Q: What does r2SCAN give for ordered Hf0.5Zr0.5N in P-3m1?
A: The density of electronic states g(E) within roughly 0.2 eV on either side of the Fermi level is 0.262 states/eV per atom.

Task: estimate the PBEsol result for AuBe5-type HfNi5 (10 GPa).
Answer: density of electronic states g(E) within roughly 0.2 eV on either side of the Fermi level 1.105 states/eV per atom and maximum spin magnetic moment on a single atom 0.000 Bohr magnetons

Task: estimate the PBEsol result for ordered Zr0.5Ti0.5NbSi2 in Pmm2 (remark: doubtful: the k-mesh, or the interpolation on it, may be too coarse).
Answer: density of electronic states g(E) within roughly 0.2 eV on either side of the Fermi level 0.486 states/eV per atom

Q: What does PBE give for Ta2W2MoN5 in C2 (at 4 GPa)?
A: The density of electronic states g(E) within roughly 0.2 eV on either side of the Fermi level is 0.401 states/eV per atom.

Task: estimate the PBE result for TaSn2S3Se3 in P3m1 (keeping the VSn2S3Se3 lattice).
Answer: density of electronic states g(E) within roughly 0.2 eV on either side of the Fermi level 0.236 states/eV per atom

Q: What does RPBE give for CoAgAl in I4mm (remark: doubtful)?
A: The density of electronic states g(E) within roughly 0.2 eV on either side of the Fermi level is 0.487 states/eV per atom.

Q: What does PBEsol give for Sr2TiRuO6 in P4/mmm?
A: The density of electronic states g(E) within roughly 0.2 eV on either side of the Fermi level is 0.351 states/eV per atom, the spin polarization near EF is 18.26 % and the maximum spin magnetic moment on a single atom is 0.343 Bohr magnetons.

Task: estimate the LDA result for Se in Pm-3m (+2.4% biaxial strain in the (001) plane).
Answer: density of electronic states g(E) within roughly 0.2 eV on either side of the Fermi level 0.509 states/eV per atom

Task: estimate the LDA result for MoSi2-type Ti2Pd.
Answer: density of electronic states g(E) within roughly 0.2 eV on either side of the Fermi level 0.605 states/eV per atom and average band velocity magnitude at EF 4.210 10⁵ m/s

Q: What does LAK give for PbSiGe2 in P3m1?
A: The density of electronic states g(E) within roughly 0.2 eV on either side of the Fermi level is 0.151 states/eV per atom and the average band velocity magnitude at EF is 3.988 10⁵ m/s.

Q: What does PW91 give for cubic scandium nitride?
A: The density of electronic states g(E) within roughly 0.2 eV on either side of the Fermi level is 0.021 states/eV per atom.

Task: estimate the PBEsol result for Ag3In4 in I4/mmm (+1.5% [001] uniaxial strain, lateral dimensions fixed).
Answer: density of electronic states g(E) within roughly 0.2 eV on either side of the Fermi level 0.349 states/eV per atom